Within PBEsol, TaMoSe₄ (P6̄m2) (under uniaxial strain of +0.8% in the [112̄0] direction) is found to have a density of states within about 0.2 eV of the Fermi energy of 0.425 states/eV per atom.